Simulation summary

With r²SCAN, we obtain for the (010) surface of Ba3MgGe2 [Ibam] (15.3 Å film) a calculated band gap of 0.36 eV.

With PBEsol, we obtain for the (001) surface of Ta3GeSi5 [C2] (13.2 Å film) a calculated band gap of 0.00 eV.

With r²SCAN, we obtain for a (100) thin film of Fe7Ni3 (film thickness ~13 Å, {110}-oriented with respect to the parent cubic axes, Co in place of the outermost Fe) a calculated band gap of 0.00 eV.

Calculations on BiS3Sb3Te3 [Pm, monoclinic] with HISS+SOC yield a calculated band gap of 0.30 eV.

Calculations on the (110) surface of MgRuNiAl [F-43m] (16.8 Å film) with HSE12 yield a calculated band gap of 0.00 eV.

Calculations on the (010) surface of Sc3InGaN5 [Imm2] (6.8 Å film) with r²SCAN yield a calculated band gap of 1.30 eV.

Calculations on LaS2Y(11-20) surface [R-3m, rhombohedral] (5.9 Å thick film) with r²SCAN yield a calculated band gap of 0.00 eV.

Calculations on CsAgRuBrCl5 [P1] with PBEsol+DMFT yield a calculated band gap of 0.35 eV.

With PBEsol, we obtain for Ir3Rh2 [I4/mmm] a calculated band gap of 0.00 eV.

Calculations on Ca6S2OCl6 [P-31m] with HISS yield a calculated band gap of 5.73 eV.

With r²SCAN, we obtain for a (100) thin film of BeSiTe4Tl2 (slab thickness of about 8 Å, surface indexed in the ordered cell) a calculated band gap of 0.81 eV.

Calculations on Ag4Pd3(010) surface [Immm, orthorhombic] (7.9 Å thick film) with HSE06 yield a calculated band gap of 0.00 eV.

Calculations on hexagonal sodium phosphide with r²SCAN yield a calculated band gap of 0.96 eV.

Calculations on the (100) surface of YScInN3 [P4/nmm] (9.9 Å film) with TASK yield a calculated band gap of 1.23 eV.

With HSE06, we obtain for CsMnBr3 [P63/mmc] (remark: not the ground state) a calculated band gap of 3.88 eV.

Calculations on PRbZn(11-20) surface [P-6m2, hexagonal] (8.1 Å thick film) with HISS+SOC yield a calculated band gap of 2.12 eV.

Calculations on the (100) surface of Rh4Ni3Ge [I4/mmm] (7.6 Å film) with HSE03 yield a calculated band gap of 0.00 eV.

Calculations on Ta3Ni2 [I4/mmm] with HSEsol yield a calculated band gap of 0.00 eV.

With HSE06, we obtain for BaGeO6Os [P312, trigonal] a calculated band gap of 1.53 eV.

With r²SCAN, we obtain for alpha-zirconium monosilicide(110) surface (5.0 Å thick film) a calculated band gap of 0.00 eV. Experiment gives bulk ZrSi (B27, Pnma) a band gap of 0 eV (metallic, no gap).

Calculations on the (010) surface of MnFeB2 [Amm2] (4.3 Å film) with PBEsol yield a calculated band gap of 0.00 eV.

Calculations on the (100) surface of In4GaP4As [Imm2] (8.2 Å film) with HSEsol yield a calculated band gap of 1.75 eV.

Calculations on Ca2Mg5Y [I4/mmm, tetragonal] with HSE06 yield a calculated band gap of 0.00 eV.

Calculations on Hf2Ni2Sn(100) surface [P42/mnm, tetragonal] (7.0 Å thick film) with HISS yield a calculated band gap of 0.00 eV.